DFT results

hybrid DFT (HSE06) predicts that P on N's site next to a vacancy of N in wurtzite GaN (P63mc) (charge 0, spin 1/2, about Cs symmetry, nucleus: Ga with 4 N at 1.94 to 1.95 Å, 3.2 Å from the atom with the most spin, mean of 2 alike) (remark: the isotropic part lacks core polarization) has a Fermi contact term for ⁶⁹Ga of 43.4 MHz and a dipolar hyperfine coupling T(⁶⁹Ga) (A∥ = A_iso + 2T) of 2.17 MHz.